Calculated properties

* adsorbed CHCCH on Mo(110): rev-vdW-DF2 net atoms-in-molecules (AIM) charge of the adsorbate -1.66 e, adsorption-induced work function change at a coverage of one adsorbate per 1.12 nm² -0.27 eV, harmonic ν_max of the adsorbate 2969 cm^-1
* RuCp2 adsorbed on Ru(0001) precovered with 10.1 O per nm², simulation cell of 1.59 nm² in the surface plane: rev-vdW-DF2 (remark: includes a transfer of charge that depends on the cell, and is probably overstated) net atoms-in-molecules (AIM) charge of the adsorbate 0.42 e, adsorption-induced work function shift Δφ -1.28 eV, harmonic ν_max of the adsorbate 3157 cm^-1